## otherwise H-covered Si(001)-2×1, reaction GeH3* + H* → GeH2* + H2(g) (elimination from an adsorbed fragment; the group's H leaves with the other site's H) at neighbouring atoms of two dimers in one row (Si-GeH3 and Si-H), 2.36 nm² cell
RPBE//r2SCAN+rVV10 results
remark: not checked against measurements
activation barrier: 2.71 eV
reverse barrier (from the adsorbed products): 1.75 eV